rVV10 gives alpha-BeCl2 in Ibam (-1% biaxial strain in the (100) plane) a reciprocal of the direction-averaged inverse hole effective mass of 2.822 m0, a strain energy per atom of 0.655 meV per atom and a mean in-plane stress σ∥ (positive = tensile) of -0.490 GPa. GGA-PBE predicts that ordered PtGe0.25Si0.75 in Pm, no. 6 (under uniaxial strain of +1% in the [010] direction) has an a of 5.691 Å, a lattice parameter b of 3.685 Å, a cell parameter along the c axis of 6.026 Å, a theoretical density of 12.32 g/cm^3, a mean NN distance of 2.445 Å and a distance from platinum to the closest atom in its first coordination shell of 2.416 Å. MACE-MPA-0 (machine-learned potential) gives Bi2RuAlO6 in C2/m, no. 12 a mean atomic volume of 12.2 Å3/atom. MACE-MPA-0 (machine-learned potential) predicts that PtS in P42/mmc, no. 131 ((100)-plane biaxial strain: +3%) has a wavenumber of the lowest-lying optical phonon at the Brillouin zone centre (negative if imaginary) of 88.18 1/cm.